DFT results

crystal  space group  case  theory  remark  result
Y adatom on Al/Y-terminated D019 Al3Y(0001)  -  ideal cut  DFT-r2SCAN  not checked against measurements; may include the magnetism of the slab's underside; uses lower magnetic states in which it wasn't relaxed; this ideal face wouldn't be stable in equilibrium  effective formation energy E_f,eff at T = 300 °C, referenced to the stoichiometric bulk 0.38 eV
vacant Os site at the Si-terminated (111) facet of OsSi (structure type CsCl)  -  ideal cut, lowest-energy termination  DFT-r2SCAN  not checked against measurements; uses lower magnetic states in which it wasn't relaxed; this ideal face wouldn't be stable in equilibrium  effective formation energy E_f,eff at T = 300 °C, referenced to the stoichiometric bulk 0.41 eV
Zr adatom on Al-terminated D023 Al3Zr(103)  -  ideal cut, lowest-energy termination  RPBE  not checked against measurements; its lowest form is Zr on Al's site plus Al adatom; a lower form of the defect may exist; uses lower magnetic states in which it wasn't relaxed; this ideal face wouldn't be stable in equilibrium  effective formation energy E_f,eff at T = 300 °C, referenced to the stoichiometric bulk 0.90 eV
the Ru vacancy on Al-terminated CsCl-type RuAl(100)  -  ideal cut, lowest-energy termination  DFT-PBEsol  not checked against measurements; uses lower magnetic states in which it wasn't relaxed  effective formation energy E_f,eff at T = 300 °C, referenced to the stoichiometric bulk 1.50 eV
AlRh  Pm-3m, no. 221  Rh_Al–V_Al defect complex  DFT-PBEsol  the same calculation in r2SCAN missed its lab check on diffusion in compounds  defect formation energy (effective), E_f^eff, for the on-stoichiometry crystal at 300 °C 3.41 eV
Si surface vacancy on Mn5Si3-structured Ti5Si3(0001) with mixed Si–Ti termination  -  ideal cut, lowest-energy termination  RPBE  not checked against measurements; uses lower magnetic states in which it wasn't relaxed  effective formation energy E_f,eff at T = 300 °C, referenced to the stoichiometric bulk 0.53 eV
Ta_ad on Al-terminated D0_22-Al3Ta(001)  -  ideal cut, lowest-energy termination  RPBE  not checked against measurements; its lowest form is Ta on Al's site plus Al adatom; uses lower magnetic states in which it wasn't relaxed; this ideal face wouldn't be stable in equilibrium  effective formation energy E_f,eff at T = 300 °C, referenced to the stoichiometric bulk 0.88 eV
single Si vacancy at the Si-terminated (110) surface of B20 RhSi  -  ideal cut, lowest-energy termination  RPBE  not checked against measurements  effective formation energy E_f,eff at T = 300 °C, referenced to the stoichiometric bulk 0.54 eV